{"compound": "monoclinic Ge₂Si₂C", "space_group": "Cm", "system": "V_Ge (q = 0) (next to 1 C), relative to the pure elements, supercell of 50 atoms", "method": "r2SCAN+SOC", "remark": "doubtful: it includes the strain energy of another functional's geometry", "formation enthalpy [eV]": 2.38}
{"compound": "monoclinic Ba₄Ag₂O", "space_group": "P2₁/m", "system": "V_Ba (q = 0) (14-fold site), relative to the pure elements, supercell of 28 atoms", "method": "PBEsol", "formation enthalpy [eV]": 1.83}
{"compound": "tetragonal NbPd₁₄Al", "space_group": "P4/mmm", "system": "V_Pd (q = 0) (site 2 of 5), relative to the pure elements, supercell of 32 atoms", "method": "MACE-MPA-0 (machine-learned potential)", "formation enthalpy [eV]": 1.02}
{"compound": "orthorhombic InGaAl₂P₄", "space_group": "Pmm2", "system": "Alᵢ (q = 0), relative to the pure elements, supercell of 64 atoms", "method": "PBEsol", "remark": "doubtful", "formation enthalpy [eV]": 2.47}